First-principles data

HfZr2N3 (space group P-3m1), -3% equibiaxial strain in (0001), other strain components zero by SevenNet-l3i5 (machine-learned potential) => E_strained − E_unstrained 40.92 meV/atom, average in-plane stress (tensile positive) -19.10 GPa